When HgSiSb2 (R3m) is calculated with LDA, the density of states within about 0.2 eV of the Fermi level is 0.351 states/eV per atom. When Au2PdPbO4 (I-4m2) is calculated with PBEsol, the density of states within about 0.2 eV of the Fermi level is 0.360 states/eV per atom. When ZrW2TiSi4 (Pmm2) is calculated with LAK, the density of states within about 0.2 eV of the Fermi level is 0.383 states/eV per atom. When Ba2RuSnO6 (P4/mmm) is calculated with r²SCAN, the density of states within about 0.2 eV of the Fermi level is 0.192 states/eV per atom, the spin polarisation near the Fermi level is -79.61 % and the largest spin moment on one atom is 1.489 μB. When NdRh3C (Pm-3m) (-1.5% biaxial strain in the (001) plane) is calculated with PBEsol (remark: doubtful), the density of states within about 0.2 eV of the Fermi level is 0.171 states/eV per atom. We ran PBE+D3 on InGa2As2Sb (P3m1) (-1% biaxial strain in the (10-10) plane) (remark: doubtful) and found that its density of states within about 0.2 eV of the Fermi level is 0.024 states/eV per atom. When Nb2CN (P4/mmm) is calculated with LAK, the density of states within about 0.2 eV of the Fermi level is 0.443 states/eV per atom and the mean Fermi velocity is 7.809 10⁵ m/s. We ran r²SCAN on SnBi (I-4m2) (+2.4% biaxial strain in the (100) plane) and found that its density of states within about 0.2 eV of the Fermi level is 0.530 states/eV per atom, its mean Fermi velocity is 11.48 10⁵ m/s and its mean in-plane stress, positive in tension is 1.196 GPa.